DFT results

a-HfO2 with an OH site density of 6.7 sites/nm², reaction [C5H7O2]* + Hf(NEtMe)4 → NEtMe* + [C5H7O2]Hf(NEtMe)3* (Hf(NEtMe)4 = tetrakis(ethylmethylamido)hafnium) at a full inhibitor layer of acetylacetone (enol) (bound by Hacac + OH* → C5H7O2* + H2O; 3.3 per nm²), less one molecule per cell,, 1.19 nm² cell, gas at 10 Pa; transition-state theory on ωB97M-V//r²SCAN+rVV10 (remark: not checked against measurements; crowded by its periodic images; from a constrained structure, not a true saddle; one patch of a glass that a learned potential made; with estimated vibrations); lg(k/s⁻¹) for the reaction starting from the adsorbed state, 250 °C -14.5
germanium (space group Fd-3m) substitutionally doped with gallium to 2.0×10²⁰ atoms/cm³ (0.463 atomic percent), periodic array of neutral dopants, at the undoped r2SCAN lattice, no spin-orbit coupling, conduction band edge taken at L; LAK on r²SCAN geometries (remark: not checked against measurements); Fermi level position below the VBM in a rigid-band model of the undoped host with the same number of holes 0.150 eV; D(E_F) for rigid bands of the pure host at matched hole density 2.1e+21 per eV per cm³
a-GaZnO (Ga:Zn = 1:2), O atom (neighbours Zn at 1.95 Å (which has 4 O), Zn at 1.96 Å (4 O), Zn at 1.97 Å (5 O), Zn at 2.08 Å (5 O); 2.37 Å from the defect) at interstitial H (charge 0; as H on metal; nearest metals Zn at 1.9 Å, Zn at 1.9 Å, Zn at 2.8 Å, Ga at 2.9 Å and Ga at 3.4 Å); LAK on r²SCAN geometries (remark: a learned potential made the glass; the structure isn't a minimum in HSE06; this form is never the stable one in HSE06); isotropic ¹⁷O hyperfine constant a_iso -61.0 MHz; principal ¹⁷O hyperfine coupling constant of smallest magnitude -31.0 MHz; intermediate-magnitude principal value of the ¹⁷O hyperfine tensor -31.0 MHz; oxygen-17 principal hyperfine parameter A of largest magnitude -122 MHz
the reaction Ir(CH2CHCH2)2(CH2CHCH)* → Ir(CH2CHCH2)2* + CH2CHCH* on Al/Ir-terminated IrAl(110); optB88-vdW//rev-vdW-DF2 (remark: the same calculation in rev-vdW-DF2 missed its lab check); E_TS − E_IS, with the adsorbed reactant as initial state 0.51 eV
180° domain boundary on (31-40) in wurtzite GaN, an IDB* with a kink every 3½ cells, whose step moves those kinks, at -2% biaxial strain across the polar axis; HSE06 on r²SCAN+rVV10 geometries (remark: not checked against measurements); γ_DW 387.3 mJ/m²; activation energy per unit area for moving the entire domain wall one step 180.0 mJ/m²
the reaction ring-C6* → chain-C6* on Ru(10-15), chain-C6: a chain of bare carbon atoms, ring-C6: a ring of bare carbon atoms; harmonic transition-state theory on r²SCAN+rVV10//rev-vdW-DF2 (remark: the same calculation in rev-vdW-DF2 missed its lab check on barriers); log10 of the forward rate constant in s⁻¹ at 200 °C 9.7; log10 of the forward rate constant in s⁻¹ at 300 °C 10.3; log10 of the forward rate constant in s⁻¹ at 400 °C 10.8; log10 of the reverse rate constant in s⁻¹ at 300 °C -6.3
the reaction SiI3N(C(CH3)(NCH3))(CH3)* → SiI2N(C(CH3)(NCH3))(CH3)* + I* on Co/Si-terminated CoSi(100); RPBE//rev-vdW-DF2 (remark: not checked against measurements; a lower, chelated state may have been missed); Δ_rE for separately adsorbed species -1.82 eV
amorphous Ga-Zn oxide (Ga:Zn = 5:1), O atom (bonded to 3 Ga and 1 Zn; 2.99 Å from the defect) at interstitial H (charge -1; as a hydroxyl; nearest metals Ga at 2.4 Å, Ga at 2.4 Å, Zn at 2.9 Å, Ga at 2.9 Å and Ga at 3.3 Å); LAK on r²SCAN geometries (remark: such values missed their lab check; a learned potential made the glass; metals trap two of the electrons, and in HSE06 such forms are almost never as stable as charge +1); ¹⁷O quadrupolar coupling constant C_Q 2.40 MHz
gaseous Be(OH), name: hydroxoberyllium; ωB97M-V//ωB97X-D3(BJ); Be 2s component of the MO hosting the attached electron after geometry relaxation of the anion 76 %; proportion of the added electron's orbital lying outside the occupied shells of the free atoms at the optimized anion geometry 18 %; RMS radius of the excess-electron orbital in the relaxed anion 2.2 Å
SiO2 (amorphous, 4.1 surface OH per nm²), Cl atom (in ClSi; bonded to Si) of the adsorbed product of the step O-H* + (O)2SiCl2* → (O)3SiCl* + HCl (earlier: SiCl4 binds at O-H and loses Cl as HCl, then the grafted group loses Cl as HCl to another O-H), coverage 0.69 per nm²; r²SCAN ΔSCF on r²SCAN+rVV10 geometries (remark: its lab check passed, but had no case like this; one small patch, and a learned potential made the glass; the surface is metastable, as it has a lower form; the product may have lower forms); Cl 2p3/2 core-electron binding energy (CEBE) from the adsorbate-free substrate's vacuum level on a scale anchored to one measured line 205.78 eV
elementary step *SiHN(C(CH3)(NCH(CH3)2))(CH(CH3)2) → *SiH + *iPr-amd on the Si termination of NiSi2(111), iPr-amd: N,N'-diisopropylacetamidinate; r²SCAN+rVV10//rev-vdW-DF2 (remark: not checked against measurements); Δ_rE for separately adsorbed species -0.06 eV
8-cation-layer free-standing (10-10) slab of hexagonal wurtzite AlN (P63mc), bare; r²SCAN+rVV10 (remark: not checked against measurements); average net cation charge from Bader analysis in cation layer 1 from the surface, mean of both surfaces 2.38 e; average net cation charge from Bader analysis in cation layer 2 from the surface, mean of both surfaces 2.41 e; average net cation charge from Bader analysis in cation layer 3 from the surface, mean of both surfaces 2.42 e; average net cation charge from Bader analysis in cation layer 4 from the surface, mean of both surfaces 2.42 e
isolated neutral Lu–Au diatomic system, lowest electronic state found, classical scattering by the repulsive part of the potential, by centre-of-mass energy; scalar-relativistic CCSD(T) (remark: not checked against measurements); cross section for momentum transfer at an energy of 100 eV 5.36 Å²; cross section for momentum transfer at an energy of 300 eV 3.58 Å²
amorphous In-Ga-Zn oxide (In:Ga:Zn = 1:2:1), metal with a share of the trapped electrons at interstitial H (charge -1; with two electrons trapped on metals); HSE06 ΔSCF on r²SCAN geometries (remark: not checked against measurements; a learned potential made the glass; without the cell's charged background, about 0.2 eV higher per unit of positive charge; some sites may ionize in a larger cell; some sites include a lasting rearrangement of the glass; most sites are probably less stable than at charge +1); ΔE_B(Zn 2p) relative to the Zn average in the defect-free film (mean of 4 sites where the atom is Zn) -0.35 eV; lowest shift in Zn 2p core-electron binding energy (ΔCEBE) among 4 zinc sites, measured from the zinc mean in the defect-free film -0.72 eV; highest Zn 2p core-level shift among 4 Zn sites, relative to the mean Zn 2p binding energy of the defect-free film 0.11 eV
gaseous W(CO)(NO), name: carbonyl(nitrosyl)tungsten; binary-encounter-Bethe (BEB) theory on Hartree-Fock orbitals with an ωB97M-V threshold (remark: not checked against measurements; Hartree-Fock's electronic state may differ from DFT's); total ionisation cross section σ_ion for 50 eV electrons 10.0 Å²; total ionisation cross section σ_ion for 70 eV electrons 10.8 Å²; total ionisation cross section σ_ion for 100 eV electrons 10.7 Å²; total ionisation cross section σ_ion for 200 eV electrons 8.90 Å²; total ionisation cross section σ_ion for 500 eV electrons 5.43 Å²; total ionisation cross section σ_ion for 1000 eV electrons 3.35 Å²
hydroxylated α-Al2O3(0001) surface with 15.3 bridging OH groups per nm², surface O atom (bonded to H and 2 Al, and to Hf of the adsorbate; donating 2 H bonds to O; 0.2 Å above the adsorbate-free surface's top heavy atom) beside intact adsorbed Hf(OiPr)4, coverage 0.73 per nm²; r²SCAN+rVV10; interatomic distance between bonded O and H atoms 0.98 Å; smallest bond length d(O–Al) 1.90 Å; distance from O to its farthest bonded Al neighbor 2.19 Å; surface–adsorbate O–Hf bond length 2.29 Å; H-to-acceptor separation in the shortest hydrogen bond donated to oxygen 1.98 Å